Computed values

According to r²SCAN ΔSCF, the vacancy–La complex (V(O)–La(Zr)) in baddeleyite (ZrO₂) (charge +1, on the O site with 3 Zr at 2.05 to 2.16 Å, atom: O with 2 Zr at 2.00 to 2.11 Å and 1 La at 2.23 Å, 2.2 Å from the defect) (remark: such values missed their lab check) has an oxygen 1s core-electron binding energy minus its value at the same site in the defect-free lattice of -0.15 eV, an O 1s XPS chemical shift vs. the mean of all oxygen sites in the defect-free crystal of -0.38 eV, an initial-state contribution to the O 1s core-level shift relative to the same site in the perfect crystal of -0.18 eV and a final-state contribution to the O 1s core-level shift relative to the same site in the perfect crystal of 0.03 eV.

According to RPBE + harmonic transition-state theory on rescaled rev-vdW-DF2 geometries and vibrations, inward diffusion of Cl at the Al/Ni-terminated NiAl(110) surface (1.4 Cl atoms/nm², from its most stable site on the surface to that 2.15 to 4.3 Å deep) (remark: not checked against measurements; the saddle leads to a state with a displaced host atom) has a log₁₀ k (T = 200 °C, k in s⁻¹) of -59.5, a log₁₀ k (T = 300 °C, k in s⁻¹) of -47.1 and a log₁₀ k (T = 400 °C, k in s⁻¹) of -38.3.